YScAlN3 in Imm2, #44, pressurized to 4 GPa by PBEsol -> a-axis length 3.123 Å, lattice parameter b 4.594 Å, lattice constant c 9.386 Å, density 5.002 g/cc, mean distance to the closest neighbouring atom 2.141 Å
AgCu3Ni2Sn2 in Amm2 by PBE -> a-axis length 4.391 Å, lattice parameter b 5.694 Å, lattice constant c 9.466 Å, density 9.168 g/cc, mean distance to the closest neighbouring atom 2.644 Å, minimum distance from Sn to its nearest neighbors 2.670 Å
InGa3N3Sb in P3m1, #156, (0001) biaxial strain, ε = -0.5% by rev-vdW-DF2 -> a-axis length 3.186 Å, lattice constant c 14.41 Å, density 6.393 g/cc, mean distance to the closest neighbouring atom 2.084 Å, minimum distance from In to its nearest neighbors 2.246 Å, maximum first-shell In–neighbour separation r_max 2.246 Å
Ga2S2Te in I41md, #109, (001) biaxial strain, ε = +1.2% by PBEsol -> a-axis length 7.141 Å, lattice constant c 10.03 Å, density 4.303 g/cc, mean distance to the closest neighbouring atom 2.347 Å, minimum distance from Ga to its nearest neighbors 2.291 Å, maximum first-shell Ga–neighbour separation r_max 2.569 Å
ordered SnS1.25Se0.75 in Cm, #8, (001) biaxial strain, ε = -3% by PBEsol -> a-axis length 12.38 Å, lattice parameter b 7.325 Å, lattice constant c 7.369 Å, density 5.194 g/cc, mean distance to the closest neighbouring atom 2.589 Å, minimum distance from Sn to its nearest neighbors 2.552 Å
Ho2GdAl2 in Pnnm, #58 by PBE+U -> a-axis length 8.224 Å, lattice parameter b 8.255 Å, lattice constant c 7.624 Å
BaSr2Mn6O12 in P3, #143 by PBE+U -> a-axis length 9.531 Å, lattice constant c 3.269 Å
SnPb3 in P3m1, #156, pressurized to 1 GPa by LDA -> a-axis length 4.682 Å, lattice constant c 7.743 Å, density 8.363 g/cc, mean distance to the closest neighbouring atom 2.866 Å, minimum distance from Pb to its nearest neighbors 2.856 Å, maximum first-shell Pb–neighbour separation r_max 2.921 Å
NbCu2 in P6422, at 3 GPa by PBE -> a-axis length 4.585 Å, lattice constant c 6.981 Å, density 8.625 g/cc, mean distance to the closest neighbouring atom 2.580 Å, minimum distance from Nb to its nearest neighbors 2.625 Å, maximum first-shell Nb–neighbour separation r_max 2.692 Å
YScIn2N4 in Fmmm, +3% uniaxial strain along [010] by PBE -> a-axis length 6.614 Å, lattice parameter b 9.829 Å, lattice constant c 13.12 Å, density 6.536 g/cc, mean distance to the closest neighbouring atom 2.322 Å, minimum distance from N to its nearest neighbors 2.307 Å
ordered W0.5Mo0.5Al5 in P312, #149, pressurized to 8 GPa by PBE -> a-axis length 4.812 Å, lattice constant c 8.730 Å, density 5.213 g/cc, mean distance to the closest neighbouring atom 2.704 Å, minimum distance from W to its nearest neighbors 2.708 Å, maximum first-shell W–neighbour separation r_max 2.778 Å
MnFePd3Ni3 in P-4m2, #115 by PBEsol -> a-axis length 3.679 Å, lattice constant c 7.404 Å, density 10.04 g/cc, mean distance to the closest neighbouring atom 2.547 Å
Mn3Fe3Sn2 in P-6m2, #187 by PBEsol -> a-axis length 5.393 Å, lattice constant c 4.187 Å, density 8.973 g/cc, mean distance to the closest neighbouring atom 2.494 Å
ordered In0.5Ga0.5Sb in P3m1, #156, (0001) biaxial strain, ε = -1% by PBE -> a-axis length 4.488 Å, lattice constant c 7.511 Å, density 5.427 g/cc, mean distance to the closest neighbouring atom 2.734 Å, minimum distance from Sb to its nearest neighbors 2.699 Å, maximum first-shell Sb–neighbour separation r_max 2.869 Å
HfZr3WC5 in R3m, #160, ε_[11-20] = -3%, uniaxial by PBEsol -> a-axis length 3.228 Å, lattice constant c 40.10 Å, density 9.761 g/cc, mean distance to the closest neighbouring atom 2.252 Å, minimum distance from Hf to its nearest neighbors 2.258 Å, maximum first-shell Hf–neighbour separation r_max 2.315 Å
NbCrMo4N6 in P3m1, #156 by PBE -> a-axis length 2.864 Å, lattice constant c 16.81 Å, density 8.521 g/cc, mean distance to the closest neighbouring atom 2.151 Å
anti-CdI2-type Ti2O, (0001) biaxial strain, ε = +1% by PBEsol -> a-axis length 2.983 Å, lattice constant c 4.694 Å, density 5.130 g/cc, mean distance to the closest neighbouring atom 2.114 Å, minimum distance from Ti to its nearest neighbors 2.114 Å, maximum first-shell Ti–neighbour separation r_max 2.114 Å [experiment: unstrained Ti2O (anti-CdI2 type, P-3m1): a = 2.96 Å (298 K); unstrained Ti2O (hexagonal, P-3m1): density = 5 g/cm³ (X-ray density)]
WMoIrPt in Pmm2, #25 by r2SCAN -> a-axis length 2.757 Å, lattice parameter b 4.468 Å, lattice constant c 4.880 Å, density 18.43 g/cc, mean distance to the closest neighbouring atom 2.741 Å
TaPtAs2Br2 in Pm by PBE+D3(BJ) -> a-axis length 5.917 Å, lattice parameter b 3.257 Å, lattice constant c 7.462 Å, density 8.513 g/cc, mean distance to the closest neighbouring atom 2.578 Å, ∠(a, c) of the conventional cell 111.6 deg
ZrAl5C6 in C2/m, #12 by r2SCAN -> a-axis length 9.603 Å, lattice parameter b 4.414 Å, lattice constant c 6.145 Å, density 4.007 g/cc, mean distance to the closest neighbouring atom 2.122 Å, ∠(a, c) of the conventional cell 108.4 deg
body-centered cubic Al by PBEsol -> a-axis length 3.211 Å, density 2.706 g/cc, mean distance to the closest neighbouring atom 2.781 Å [experiment: Al (phase not stated): density = 2.7 g/cm³ (293 K, cubic)]
Lu2Ge2O5 in P-3m1, #164, pressurized to 4 GPa by PBE -> a-axis length 3.373 Å, lattice constant c 12.52 Å, density 7.745 g/cc, mean distance to the closest neighbouring atom 2.252 Å, minimum distance from Ge to its nearest neighbors 2.374 Å, maximum first-shell Ge–neighbour separation r_max 2.399 Å
AuGaSe2 in P3m1, #156 by PBE -> a-axis length 4.263 Å, lattice constant c 6.818 Å, density 6.572 g/cc, mean distance to the closest neighbouring atom 2.515 Å, minimum distance from Au to its nearest neighbors 2.507 Å, maximum first-shell Au–neighbour separation r_max 2.507 Å
ordered Sn0.25Ge0.75Se0.5Te0.5 in Pm, #6 by rev-vdW-DF2 -> a-axis length 4.481 Å, lattice parameter b 4.128 Å, lattice constant c 11.58 Å, density 5.811 g/cc, mean distance to the closest neighbouring atom 2.705 Å, ∠(a, c) of the conventional cell 90.86 deg
RbCu4S3 in P4/mmm by PBE -> a-axis length 3.951 Å, lattice constant c 9.557 Å, density 4.851 g/cc, mean distance to the closest neighbouring atom 2.484 Å, minimum distance from Rb to its nearest neighbors 3.483 Å, maximum first-shell Rb–neighbour separation r_max 3.951 Å [experiment: a = 3.928, c = 9.43 Å (KCu4S3 type, single crystal, X-ray diffraction), density = 4.975 g/cm³ (tetragonal, X-ray density)]
ordered In0.75Ga0.25Se, free-standing 2D crystal, uniaxial strain εyy = +4.8%, y in-plane and ⊥ shortest lattice vector by PBE -> a-axis length 3.960 Å, lattice parameter b 7.277 Å, mean distance to the closest neighbouring atom 2.625 Å, z_max − z_min of the atomic positions 5.266 Å, minimum distance from Se to its nearest neighbors 2.547 Å, maximum first-shell Se–neighbour separation r_max 2.760 Å
Ti4Ta3VC8 in C2/m by r2SCAN -> a-axis length 10.70 Å, lattice parameter b 6.180 Å, lattice constant c 5.348 Å, density 8.777 g/cc, mean distance to the closest neighbouring atom 2.168 Å, ∠(a, c) of the conventional cell 109.5 deg
PdAuSn8 in C222, #21, (010) biaxial strain, ε = -1.6% by PBEsol -> a-axis length 6.352 Å, lattice parameter b 11.72 Å, lattice constant c 6.384 Å, density 8.755 g/cc, mean distance to the closest neighbouring atom 2.783 Å, minimum distance from Sn to its nearest neighbors 2.774 Å
Er2MnB4 in Ibam, #72 by PBE -> a-axis length 8.019 Å, lattice parameter b 10.11 Å, lattice constant c 5.164 Å
EuIr9P5 in P63/mmc, #194 by PBE+U -> a-axis length 6.821 Å, lattice constant c 12.36 Å
tetragonal InTe by r2SCAN -> a-axis length 8.600 Å, lattice constant c 7.211 Å, density 6.038 g/cc, mean distance to the closest neighbouring atom 3.025 Å [experiment: a = 8.444, c = 7.136 Å (B37), density = 6.29 g/cm³ (298 K)]
ordered GeS0.5Te0.5 in Pm, #6, (001) biaxial strain, ε = +0.8% by PBE -> a-axis length 4.384 Å, lattice parameter b 4.038 Å, lattice constant c 5.999 Å, density 4.801 g/cc, mean distance to the closest neighbouring atom 2.565 Å, minimum distance from Ge to its nearest neighbors 2.432 Å